DFT results

amorphous indium zinc oxide with an atomic In:Zn ratio of 5:1, In atom (bonded to 5 O; 2.85 Å from the defect) at an O vacancy holding one H (charge -1; as H on metal; the missing O was bonded to 4 In; nearest metals In at 1.7 Å, In at 2.4 Å, In at 2.4 Å, In at 2.8 Å and Zn at 3.4 Å); HSE06 on r2SCAN geometries (remark: such values missed their lab check, which had only other elements; a learned potential made the glass; metals trap two of the electrons, and in HSE06 such forms are almost never as stable as charge +1); nuclear quadrupole interaction constant C_Q(¹¹⁵In): -331 MHz
amorphous indium zinc oxide with an atomic In:Zn ratio of 2:1, In atom (bonded to 6 O at 2.13 to 2.26 Å), no defects, quench #3; HSE06 on r2SCAN geometries (remark: such values missed their lab check, which had only other elements; a learned potential made the glass; the sign means little, as η is near 1); nuclear quadrupole interaction constant C_Q(¹¹⁵In): -95 MHz